Computed values

With r2SCAN, we obtain for a dilute Ge impurity in α-MoSi₂ (remark: it replaces Si) a solution energy at the solubility limit of 0.23 eV and a solute-induced volume change of 2.5 Å³ per solute atom. Calculations on a dilute Cu solute in Ru3IrO8 (Immm) with r2SCAN (remark: it replaces Ir) yield a solution energy at the solubility limit of 0.82 eV, a solute-induced volume change of -1.4 Å³ per solute atom and a solute magnetic moment of 0.4 μ_B. Calculations on a dilute Cu solute in epsilon-Ti2N (P42/mnm) with r2SCAN (remark: it replaces N) yield a solution energy at the solubility limit of 2.93 eV and a solute-induced volume change of 16.2 Å³ per solute atom. With r2SCAN, we obtain for a dilute Ir solute in MnAl6 (Cmcm) (remark: it replaces Mn) a solution energy at the solubility limit of 0.04 eV and a solute-induced volume change of -0.6 Å³ per solute atom. Calculations on a dilute Nb impurity in HfN₄Ti₃ (Pm3̄m) with r2SCAN (remark: it replaces Hf) yield a solution energy at the solubility limit of 0.05 eV and a solute-induced volume change of -2.1 Å³ per solute atom. Calculations on a dilute As impurity in Ge₃V₅ (I4/mcm) with r2SCAN (remark: it replaces Ge) yield a solution energy at the solubility limit of 0.04 eV and a solute-induced volume change of -0.6 Å³ per solute atom. With r2SCAN, we obtain for a dilute Ga impurity in Ge₂V (P6₂22) (remark: it replaces Ge) a solution energy at the solubility limit of -0.06 eV and a solute-induced volume change of -0.4 Å³ per solute atom. Calculations on a dilute Ca impurity in Cu3Au-type GeMn₃ with r2SCAN (remark: it replaces Mn) yield a solution energy at the solubility limit of 3.09 eV and a solute-induced volume change of 23.2 Å³ per solute atom. Calculations on a dilute Cu impurity in Ba₂In (Pnma) with r2SCAN (remark: it replaces In) yield a solution energy at the solubility limit of 0.41 eV and a solute-induced volume change of -6.7 Å³ per solute atom. With r2SCAN, we obtain for a dilute Y impurity in TiW (Fd3̄m) (remark: it replaces W) a solution energy at the solubility limit of 2.14 eV and a solute-induced volume change of 12.2 Å³ per solute atom. Calculations on a dilute In impurity in B2 RuSi with r2SCAN (remark: it replaces Si) yield a solution energy at the solubility limit of 0.88 eV and a solute-induced volume change of 7.7 Å³ per solute atom. With r2SCAN, we obtain for a dilute Mg impurity in FeB-type SiTi (Pnma) (remark: it replaces Ti) a solution energy at the solubility limit of 1.16 eV and a solute-induced volume change of 4.8 Å³ per solute atom. With r2SCAN, we obtain for a dilute Co impurity in delta-NNb (remark: it replaces Nb) a solution energy at the solubility limit of 1.13 eV, a solute-induced volume change of -2.7 Å³ per solute atom and a solute magnetic moment of 2.0 μ_B. With r2SCAN, we obtain for a dilute Ta impurity in L10 CuNi (remark: it replaces Cu) a solution energy at the solubility limit of -0.16 eV and a solute-induced volume change of 6.0 Å³ per solute atom. With r2SCAN, we obtain for a dilute Sb impurity in CSc₃Sn (Pm3̄m) (remark: it replaces Sn) a solution energy at the solubility limit of -0.05 eV, a solute-induced volume change of -0.8 Å³ per solute atom and a strongest impurity–vacancy binding energy (vacancy on a neighbouring site) of 0.23 eV. With r2SCAN, we obtain for a dilute Co impurity in Ru₅Si₂TaZr₂ (P4/mbm) (remark: it replaces Ru) a solution energy at the solubility limit of -0.05 eV, a solute-induced volume change of -4.1 Å³ per solute atom and a solute magnetic moment of 0.8 μ_B.